compound & system & method & remark & result \\
\hline
bare Ru(0001) & reaction [C4H10O3Si]H* + HfCp(NMe2)3 → [C4H10O3Si]Hf(C5H5)(NMe2)2* + HNMe2 (HfCp(NMe2)3 = (cyclopentadienyl)tris(dimethylamido)hafnium) at a full inhibitor layer of butyltrihydroxysilane (bound by Si(nBu)(OH)3 → SiC4H11O3* + ½ H2; 5.1 per nm²), less one molecule per cell,, 1.57 nm² cell, gas at 10 Pa & transition-state theory on rev-vdW-DF2//r2SCAN+rVV10 & not checked against measurements; a product has no bond to the surface, and might desorb; an unconfirmed saddle; the reference layer relaxed to a lower form; the separated products may be too high; with estimated vibrations & log10 of the site-normalized net reaction rate in s⁻¹ at 150 °C, with competing channels neglected -16.5; log10 of the site-normalized net reaction rate in s⁻¹ at 250 °C, with competing channels neglected -14.7; log10 of the site-normalized net reaction rate in s⁻¹ at 350 °C, with competing channels neglected -13.4 \\
clean copper (111) surface & reaction HfCp(NMe2)3 → Hf(C5H5)(NMe2)2* + NMe2* (HfCp(NMe2)3 = (cyclopentadienyl)tris(dimethylamido)hafnium) at a full inhibitor layer of octylphosphonic acid (bound by OctPO3H2 → PC8H18O3* + ½ H2; 5.4 per nm²), 1.48 nm² surface unit cell, gas-phase pressure of 10 Pa & transition-state theory on rev-vdW-DF2//r2SCAN+rVV10 & not checked against measurements; a structure isn't fully relaxed; a surface atom is drawn up, over an unknown barrier; from a constrained structure, not a true saddle; its electronic state is in doubt; the final products' energy is unknown; with estimated vibrations & log10 of the site-normalized net reaction rate in s⁻¹ at 150 °C, with competing channels neglected -47.4; log10 of the site-normalized net reaction rate in s⁻¹ at 250 °C, with competing channels neglected -39.4; log10 of the site-normalized net reaction rate in s⁻¹ at 350 °C, with competing channels neglected -34.0 \\
pristine TiN(100) & reaction PC4H10O3* → C4H8 + PH2O3* at a full inhibitor layer of butylphosphonic acid (bound by BuPO3H2 → PC4H10O3* + ½ H2; 5.6 per nm²), 1.78 nm² supercell & transition-state theory on optB88-vdW//r2SCAN+rVV10 & r2SCAN+rVV10 missed its lab check on layers' densities and losses; faster ways of decomposing weren't searched; other bonds change too; the products may lie far above their lowest places; the saddle may be that of another motion; with estimated vibrations & log10 of the site-normalized net reaction rate in s⁻¹ at 150 °C, with competing channels neglected -36.3; log10 of the site-normalized net reaction rate in s⁻¹ at 250 °C, with competing channels neglected -26.8; log10 of the site-normalized net reaction rate in s⁻¹ at 350 °C, with competing channels neglected -20.4; log10 of the site-normalized net reaction rate in s⁻¹ at 450 °C, with competing channels neglected -15.7 \\
amorphous HfO$_{2}$ film surface with an areal OH density of 6.7/nm² & reaction Hf(NO3)4 → Hf(NO3)3* + NO3* at a full inhibitor layer of (dimethylamino)trimethylsilane (bound by SiMe3(NMe2) + H* → SiC3H9* + C2H7N; 2.5 per nm²), 1.19 nm² surface unit cell, gas-phase pressure of 10 Pa & transition-state theory on optB88-vdW//r2SCAN+rVV10 & not checked against measurements; from a constrained structure, not a true saddle; one patch of a glass that a learned potential made; the product can fall back, so it assumes a further step that takes 1 s; the top may be a constrained point on the way into the layer; the top of the way in, as none of the reaction's own was located; with estimated vibrations & log10 of the site-normalized net reaction rate in s⁻¹ at 150 °C, with competing channels neglected -5.6; log10 of the site-normalized net reaction rate in s⁻¹ at 250 °C, with competing channels neglected -7.6; log10 of the site-normalized net reaction rate in s⁻¹ at 350 °C, with competing channels neglected -8.9 \\
hydroxylated monoclinic ZrO2(-111), with 4.5 bridging OH per nm² & reaction C2H5O* + H2 → EtOH + H* at a full inhibitor layer of ethanol (bound by EtOH + OH* → C2H5O* + H2O; 4.5 per nm²), 1.33 nm² cell, gas at 10 Pa & transition-state theory on rev-vdW-DF2//r2SCAN+rVV10 & r2SCAN+rVV10 missed its lab check on layers' densities and losses & log10 of the site-normalized net reaction rate in s⁻¹ at 150 °C, with competing channels neglected -16.1; log10 of the site-normalized net reaction rate in s⁻¹ at 250 °C, with competing channels neglected -11.7; log10 of the site-normalized net reaction rate in s⁻¹ at 350 °C, with competing channels neglected -8.8; log10 of the site-normalized net reaction rate in s⁻¹ at 450 °C, with competing channels neglected -6.8 \\
disordered RuO$_{2}$/Ru(0001) with 3.8 OH nm⁻², a stand-in for ruthenium's native oxide & reaction [C4H12NSi]* + Ru(EtCp)2 → EtCp* + [C4H12NSi]Ru(EtCp)* (Ru(EtCp)2 = bis(ethylcyclopentadienyl)ruthenium) at a full inhibitor layer of bis(dimethylamino)dimethylsilane (bound by SiMe2(NMe2)2 + H* → SiC4H12N* + C2H7N; 1.9 per nm²), less one molecule per cell,, 1.57 nm² surface unit cell, gas-phase pressure of 10 Pa & transition-state theory on r2SCAN+rVV10 & not checked against measurements; a structure isn't fully relaxed; from a constrained structure, not a true saddle; its electronic state is in doubt; one patch of a glass that a learned potential made; the final products' energy is unknown; with estimated vibrations & log10 of the site-normalized net reaction rate in s⁻¹ at 150 °C, with competing channels neglected -51.2; log10 of the site-normalized net reaction rate in s⁻¹ at 250 °C, with competing channels neglected -41.6; log10 of the site-normalized net reaction rate in s⁻¹ at 350 °C, with competing channels neglected -35.0 \\
clean molybdenum (110) surface & reaction [C6H12BO2]* + MoO2Cl2 → Cl* + [C6H12BO2]MoO2Cl* at a full inhibitor layer of pinacolborane (bound by HBpin → BC6H12O2* + ½ H2; 2.6 per nm²), 1.54 nm² surface unit cell, gas-phase pressure of 10 Pa & transition-state theory on rev-vdW-DF2//r2SCAN+rVV10 & not checked against measurements; from a constrained structure, not a true saddle; its electronic state is in doubt; the adsorbed precursor is ionized, so this holds only at about one per cell; the top may be a constrained point on the way into the layer; with estimated vibrations & log10 of the site-normalized net reaction rate in s⁻¹ at 250 °C, with competing channels neglected -6.4; log10 of the site-normalized net reaction rate in s⁻¹ at 400 °C, with competing channels neglected -5.1; log10 of the site-normalized net reaction rate in s⁻¹ at 550 °C, with competing channels neglected -4.2 \\
amorphous SiO$_{2}$ film surface with an areal OH density of 4.1/nm² & reaction O-H* + MoO2Cl2 → O-MoO2Cl* + HCl at a full inhibitor layer of (dimethylamino)dimethyl(3,3,3-trifluoropropyl)silane (bound by SiMe2(C2H4CF3)(NMe2) + H* → SiC5H10F3* + C2H7N; 2.1 per nm²), less one molecule per cell,, 1.45 nm² surface unit cell, gas-phase pressure of 10 Pa & transition-state theory on HSE06-D3(BJ)//r2SCAN+rVV10 & not checked against measurements; one patch of a glass that a learned potential made; the slab has a lower form; with estimated vibrations & log10 of the site-normalized net reaction rate in s⁻¹ at 250 °C, with competing channels neglected -1.8; log10 of the site-normalized net reaction rate in s⁻¹ at 400 °C, with competing channels neglected -1.8; log10 of the site-normalized net reaction rate in s⁻¹ at 550 °C, with competing channels neglected -1.8 \\
clean tungsten (110) surface & reaction Mo(cht)(CO)3 → Mo(cht)(CO)2* + CO* (Mo(cht)(CO)3 = tricarbonyl(cycloheptatriene)molybdenum) at a full inhibitor layer of 3-hexyne (bound by hexyne → C6H9* + ½ H2; 3.4 per nm²), less one molecule per cell,, 1.48 nm² surface unit cell, gas-phase pressure of 10 Pa & transition-state theory on optB88-vdW//r2SCAN+rVV10 & not checked against measurements; a spectator ligand has slipped on or left its metal; from a constrained structure, not a true saddle; the rate leaves out the wait in a deeper state, so may be far too fast; the top may be a constrained point on the way into the layer; with estimated vibrations & log10 of the site-normalized net reaction rate in s⁻¹ at 150 °C, with competing channels neglected 0.8; log10 of the site-normalized net reaction rate in s⁻¹ at 250 °C, with competing channels neglected -0.2; log10 of the site-normalized net reaction rate in s⁻¹ at 350 °C, with competing channels neglected -0.8 \\
amorphous Si3N4 with 4.3 NH2 and 4.3 NH per nm² & reaction [C6H5O]* + HfCl4 → Cl* + [C6H5O]HfCl3 at a full inhibitor layer of phenol (bound by phenol → C6H5O* + H*; 1.7 per nm²), 1.16 nm² cell, gas at 10 Pa & transition-state theory on optB88-vdW//r2SCAN+rVV10 & not checked against measurements; its edge-sharing tetrahedra may be unusually reactive; one patch of a glass that a learned potential made; the slab has a lower form; with estimated vibrations & log10 of the site-normalized net reaction rate in s⁻¹ at 150 °C, with competing channels neglected -11.4; log10 of the site-normalized net reaction rate in s⁻¹ at 250 °C, with competing channels neglected -6.7; log10 of the site-normalized net reaction rate in s⁻¹ at 350 °C, with competing channels neglected -3.5 \\
amorphous Al$_{2}$O$_{3}$ film surface with an areal OH density of 7.2/nm² & reaction O-H* + MoCl5 → O-MoCl4* + HCl at a full inhibitor layer of octylphosphonic acid (bound by OctPO3H2 → OctPO3H2*; 4.5 per nm²), less one molecule per cell,, 1.11 nm² surface unit cell, gas-phase pressure of 10 Pa & transition-state theory on r2SCAN+rVV10 & not checked against measurements; a product has no bond to the surface, and might desorb; a surface atom is drawn up, over an unknown barrier; from a constrained structure, not a true saddle; one patch of a glass that a learned potential made; the reference layer relaxed to a lower form; the slab has a lower form; the true top may be higher; with estimated vibrations & log10 of the site-normalized net reaction rate in s⁻¹ at 250 °C, with competing channels neglected -4.3; log10 of the site-normalized net reaction rate in s⁻¹ at 400 °C, with competing channels neglected -3.9; log10 of the site-normalized net reaction rate in s⁻¹ at 550 °C, with competing channels neglected -3.6 \\
clean distorted cubic-phase TaN(100) & reaction HfCl4 → HfCl3* + Cl* at a full inhibitor layer of (dimethylamino)trimethylsilane (bound by SiMe3(NMe2) → SiC5H14N* + ½ H2; 1.9 per nm²), less one molecule per cell,, 1.54 nm² surface unit cell, gas-phase pressure of 10 Pa & transition-state theory on optB88-vdW//r2SCAN+rVV10 & not checked against measurements; its electronic state is in doubt; the ideal slab's distortion is peculiar to this cell; the product can fall back, so it assumes a further step that takes 1 s; with estimated vibrations & log10 of the site-normalized net reaction rate in s⁻¹ at 150 °C, with competing channels neglected 0.3; log10 of the site-normalized net reaction rate in s⁻¹ at 250 °C, with competing channels neglected 0.2; log10 of the site-normalized net reaction rate in s⁻¹ at 350 °C, with competing channels neglected 0.2 \\
Si(100)-(2×1), with one NH2 and one H on each dimer, and every NH2 on the same side of the row & reaction Ru(dmbd)(CO)3 → Ru(dmbd)(CO)2* + CO (Ru(dmbd)(CO)3 = tricarbonyl(2,3-dimethylbutadiene)ruthenium), 1.18 nm² cell, gas at 10 Pa & transition-state theory on HSE06-D3(BJ)//r2SCAN+rVV10 & r2SCAN+rVV10 missed its lab check on sticking probabilities & log10 of the site-normalized net reaction rate in s⁻¹ at 150 °C, with competing channels neglected -13.4; log10 of the site-normalized net reaction rate in s⁻¹ at 250 °C, with competing channels neglected -11.0; log10 of the site-normalized net reaction rate in s⁻¹ at 350 °C, with competing channels neglected -9.4; log10 of the site-normalized net reaction rate in s⁻¹ at 450 °C, with competing channels neglected -8.2 \\
pristine NiAl(110) & reaction Ru(tmm)(CO)3 → Ru(CO)3* + tmm* (Ru(tmm)(CO)3 = tricarbonyl(trimethylenemethane)ruthenium), 0.92 nm² surface unit cell, gas-phase pressure of 10 Pa & transition-state theory on r2SCAN+rVV10 & this method missed its lab check on sticking probabilities; a higher saddle may lie on the way; the adsorbed molecule has a nearly broken bond; the product can fall back, so it assumes a further step that takes 1 s; the saddle covers only part of the step; the saddle may be that of another motion & log10 of the site-normalized net reaction rate in s⁻¹ at 150 °C, with competing channels neglected 3.9; log10 of the site-normalized net reaction rate in s⁻¹ at 250 °C, with competing channels neglected 3.7; log10 of the site-normalized net reaction rate in s⁻¹ at 350 °C, with competing channels neglected 2.3; log10 of the site-normalized net reaction rate in s⁻¹ at 450 °C, with competing channels neglected 0.3 \\
model native oxide of Mo: a-MoO$_{3}$, 4.1 OH nm⁻² & reaction [C2H3O2]* + MoO2Cl2 → Cl* + [C2H3O2]MoO2Cl* at a full inhibitor layer of acetic acid (bound by AcOH + OH* → C2H3O2* + H2O; 4.1 per nm²), 1.46 nm² surface unit cell, gas-phase pressure of 10 Pa & transition-state theory on optB88-vdW//r2SCAN+rVV10 & not checked against measurements; a structure isn't fully relaxed; from a constrained structure, not a true saddle; one patch of a glass that a learned potential made; the product can fall back, so it assumes a further step that takes 1 s; the reference layer relaxed to a lower form; with estimated vibrations & log10 of the site-normalized net reaction rate in s⁻¹ at 250 °C, with competing channels neglected -6.4; log10 of the site-normalized net reaction rate in s⁻¹ at 400 °C, with competing channels neglected -8.1; log10 of the site-normalized net reaction rate in s⁻¹ at 550 °C, with competing channels neglected -9.2 \\
hydroxylated (0001) surface of hexagonal La$_{2}$O$_{3}$ with 10.0 OH groups per nm² & reaction MoCl5 → MoCl4* + Cl* at a full inhibitor layer of butanethiol (bound by BuSH + OH* → C4H9S* + H2O; 5.8 per nm²), 1.20 nm² surface unit cell, gas-phase pressure of 10 Pa & transition-state theory on HSE06-D3(BJ)//r2SCAN+rVV10 & not checked against measurements; a structure isn't fully relaxed; a surface atom is drawn up, over an unknown barrier; from a constrained structure, not a true saddle; its electronic state is in doubt; the final products' energy is unknown; the slab has a lower form; the surface has many forms, and lower ones may exist; with estimated vibrations & log10 of the site-normalized net reaction rate in s⁻¹ at 250 °C, with competing channels neglected -32.6; log10 of the site-normalized net reaction rate in s⁻¹ at 400 °C, with competing channels neglected -25.7; log10 of the site-normalized net reaction rate in s⁻¹ at 550 °C, with competing channels neglected -21.3 \\
cobalt (0001) with 100% of its fcc hollows filled by adsorbed H & reaction Ru(tmm)(CO)3 → C7H5O3Ru* + H* (by C-H scission; Ru(tmm)(CO)3 = tricarbonyl(trimethylenemethane)ruthenium), 0.84 nm² surface unit cell, gas-phase pressure of 10 Pa & transition-state theory on rev-vdW-DF2//r2SCAN+rVV10 & this method missed its lab check on sticking probabilities; another reaction may be faster; assumes that the H is carried off; with estimated vibrations & log10 of the site-normalized net reaction rate in s⁻¹ at 150 °C, with competing channels neglected -24.0; log10 of the site-normalized net reaction rate in s⁻¹ at 250 °C, with competing channels neglected -19.7; log10 of the site-normalized net reaction rate in s⁻¹ at 350 °C, with competing channels neglected -16.8; log10 of the site-normalized net reaction rate in s⁻¹ at 450 °C, with competing channels neglected -14.7 \\